{"formula": "Ruddlesden-Popper Ca3Ru2O7", "xc": "r2SCAN", "D_calc [g/cm³]": 4.97, "energy relative to competing phases [meV atom⁻¹]": 8, "cohesive energy of the solid [eV atom⁻¹]": 5.49, "D(EF) [per eV per atom]": 0.30}
{"formula": "rhombohedral Eu3Cu2Se4", "sg": "R-3m, rhombohedral", "xc": "r2SCAN", "D_calc [g/cm³]": 6.91, "energy relative to competing phases [meV atom⁻¹]": 63, "cohesive energy of the solid [eV atom⁻¹]": 4.29, "D(EF) [per eV per atom]": 0.13}
{"formula": "MnCo2Ir", "sg": "P4/nmm", "xc": "r2SCAN", "D_calc [g/cm³]": 11.99, "energy relative to competing phases [meV atom⁻¹]": 110, "cohesive energy of the solid [eV atom⁻¹]": 5.08, "D(EF) [per eV per atom]": 0.88}
{"formula": "GaAlS3", "sg": "Cc", "xc": "r2SCAN", "D_calc [g/cm³]": 2.92, "energy relative to competing phases [meV atom⁻¹]": 10, "cohesive energy of the solid [eV atom⁻¹]": 4.08}
{"formula": "orthorhombic TiRuTeO7", "sg": "C2221, orthorhombic", "xc": "r2SCAN+rVV10", "D_calc [g/cm³]": 6.03, "cohesive energy of the solid [eV atom⁻¹]": 5.18}
{"formula": "monoclinic Ni3Cu3Te", "sg": "C2/m, monoclinic", "xc": "r2SCAN", "D_calc [g/cm³]": 8.40, "energy relative to competing phases [meV atom⁻¹]": 29, "cohesive energy of the solid [eV atom⁻¹]": 4.02, "D(EF) [per eV per atom]": 0.67}
{"formula": "monoclinic Cs4CuSb3", "sg": "P21, monoclinic", "xc": "r2SCAN", "D_calc [g/cm³]": 4.38, "energy relative to competing phases [meV atom⁻¹]": 41, "cohesive energy of the solid [eV atom⁻¹]": 2.27}
{"formula": "orthorhombic CaZnSn2", "sg": "Cmcm, orthorhombic", "xc": "r2SCAN", "D_calc [g/cm³]": 5.53, "energy relative to competing phases [meV atom⁻¹]": 98, "cohesive energy of the solid [eV atom⁻¹]": 2.86, "D(EF) [per eV per atom]": 0.28}
{"formula": "monoclinic NaAgFe2S4", "sg": "Pc, monoclinic", "xc": "r2SCAN", "D_calc [g/cm³]": 3.32, "cohesive energy of the solid [eV atom⁻¹]": 3.66}
{"formula": "monoclinic Dy3SbO3", "sg": "C2/m, monoclinic", "xc": "r2SCANh", "D_calc [g/cm³]": 8.51, "energy relative to competing phases [meV atom⁻¹]": 34}
{"formula": "cubic BaIrP", "sg": "P213, cubic", "xc": "r2SCAN", "D_calc [g/cm³]": 8.72, "energy relative to competing phases [meV atom⁻¹]": 19, "cohesive energy of the solid [eV atom⁻¹]": 5.26, "D(EF) [per eV per atom]": 0.28}
{"formula": "Cu2OF2", "sg": "Fddd", "xc": "r2SCAN+rVV10", "D_calc [g/cm³]": 4.29, "energy relative to competing phases [meV atom⁻¹]": 98, "cohesive energy of the solid [eV atom⁻¹]": 3.92}
{"formula": "Ca3Lu2CrFe4C10", "sg": "Amm2", "xc": "r2SCAN", "D_calc [g/cm³]": 5.76, "energy relative to competing phases [meV atom⁻¹]": 97, "cohesive energy of the solid [eV atom⁻¹]": 5.80, "D(EF) [per eV per atom]": 0.26}
{"formula": "monoclinic VSb3S6", "sg": "C2/m, monoclinic", "xc": "r2SCAN+rVV10", "D_calc [g/cm³]": 4.41, "energy relative to competing phases [meV atom⁻¹]": 16, "cohesive energy of the solid [eV atom⁻¹]": 3.72}
{"formula": "monoclinic CoGa6O", "sg": "P21, monoclinic", "xc": "r2SCAN", "D_calc [g/cm³]": 6.29, "energy relative to competing phases [meV atom⁻¹]": 70, "cohesive energy of the solid [eV atom⁻¹]": 3.54, "D(EF) [per eV per atom]": 0.28}
{"formula": "monoclinic InAlSn3N4", "sg": "Pc, monoclinic", "xc": "r2SCAN+rVV10", "D_calc [g/cm³]": 6.50, "energy relative to competing phases [meV atom⁻¹]": 83, "cohesive energy of the solid [eV atom⁻¹]": 4.33, "D(EF) [per eV per atom]": 0.11}
{"formula": "rhombohedral CaFe4V2O12", "sg": "R3m, rhombohedral", "xc": "r2SCAN+U", "D_calc [g/cm³]": 3.94, "energy relative to competing phases [meV atom⁻¹]": 54}
{"formula": "fluorite-type PtGa2", "sg": "Fm-3m, cubic", "xc": "r2SCAN", "D_calc [g/cm³]": 10.63, "energy relative to competing phases [meV atom⁻¹]": -44, "cohesive energy of the solid [eV atom⁻¹]": 4.42, "D(EF) [per eV per atom]": 0.36}
{"formula": "monoclinic BiSbF", "sg": "C2/m, monoclinic", "xc": "r2SCAN+rVV10", "D_calc [g/cm³]": 6.44, "energy relative to competing phases [meV atom⁻¹]": 248, "cohesive energy of the solid [eV atom⁻¹]": 3.02, "D(EF) [per eV per atom]": 0.08}
{"formula": "Ta2MoO7", "sg": "P1", "xc": "r2SCAN+U+rVV10", "D_calc [g/cm³]": 8.02, "energy relative to competing phases [meV atom⁻¹]": 33}
{"formula": "BaMn3S4", "sg": "P3121", "xc": "r2SCAN", "D_calc [g/cm³]": 3.70, "energy relative to competing phases [meV atom⁻¹]": 23, "cohesive energy of the solid [eV atom⁻¹]": 4.39}
{"formula": "tetragonal Sc5Ir2Bi", "sg": "I4/mcm, tetragonal", "xc": "r2SCAN", "D_calc [g/cm³]": 7.88, "energy relative to competing phases [meV atom⁻¹]": 43, "cohesive energy of the solid [eV atom⁻¹]": 5.40, "D(EF) [per eV per atom]": 0.96}
{"formula": "triclinic Ag4P3", "sg": "P1, triclinic", "xc": "r2SCAN+rVV10", "D_calc [g/cm³]": 6.92, "energy relative to competing phases [meV atom⁻¹]": 34, "cohesive energy of the solid [eV atom⁻¹]": 3.32, "D(EF) [per eV per atom]": 0.13}
{"formula": "orthorhombic VRu2Ir", "sg": "Cmcm, orthorhombic", "xc": "r2SCAN", "D_calc [g/cm³]": 13.63, "energy relative to competing phases [meV atom⁻¹]": 13, "cohesive energy of the solid [eV atom⁻¹]": 6.40, "D(EF) [per eV per atom]": 0.86}
{"formula": "orthorhombic K2O", "sg": "Pnma, orthorhombic", "xc": "r2SCAN", "D_calc [g/cm³]": 2.64, "energy relative to competing phases [meV atom⁻¹]": 28, "cohesive energy of the solid [eV atom⁻¹]": 2.65, "experiment": "K2O (Fm-3m): cohesive energy = 789 kJ/mol (atomization enthalpy from thermochemical formation enthalpies); K2O (cubic, Fm-3m): density = 2.32 g/cm³ (293 K, listed as specific gravity)"}
{"formula": "monoclinic Sr2MgO2(SO4)", "sg": "P21, monoclinic", "xc": "r2SCAN", "D_calc [g/cm³]": 3.93, "energy relative to competing phases [meV atom⁻¹]": 141, "cohesive energy of the solid [eV atom⁻¹]": 5.03}
{"formula": "monoclinic KSb", "sg": "P21/c, monoclinic", "xc": "r2SCAN", "D_calc [g/cm³]": 3.46, "energy relative to competing phases [meV atom⁻¹]": -40, "cohesive energy of the solid [eV atom⁻¹]": 2.28, "experiment": "density = 3.52 g/cm³ (X-ray)"}
{"formula": "rhombohedral Hf3WN6", "sg": "R-3, rhombohedral", "xc": "r2SCAN", "D_calc [g/cm³]": 10.89, "energy relative to competing phases [meV atom⁻¹]": 9, "cohesive energy of the solid [eV atom⁻¹]": 7.05}
{"formula": "monoclinic FeGeS2", "sg": "P21/m, monoclinic", "xc": "r2SCAN+rVV10", "D_calc [g/cm³]": 4.05, "energy relative to competing phases [meV atom⁻¹]": 105, "cohesive energy of the solid [eV atom⁻¹]": 4.11}
{"formula": "MoO2", "sg": "P63/mmc", "xc": "r2SCAN+rVV10", "D_calc [g/cm³]": 6.32, "energy relative to competing phases [meV atom⁻¹]": 85, "cohesive energy of the solid [eV atom⁻¹]": 5.97, "experiment": "MoO2 (P21/c): density = 6.47 g/cm³ (given as specific gravity), cohesive energy = 6.03 eV per atom (heats of formation)"}
{"formula": "orthorhombic CoGaNbO6", "sg": "Pna21, orthorhombic", "xc": "r2SCAN+U", "D_calc [g/cm³]": 5.90, "energy relative to competing phases [meV atom⁻¹]": 111}
{"formula": "Sb(SO4)F3", "sg": "P212121", "xc": "r2SCAN+rVV10", "D_calc [g/cm³]": 3.82, "energy relative to competing phases [meV atom⁻¹]": -62, "cohesive energy of the solid [eV atom⁻¹]": 4.01}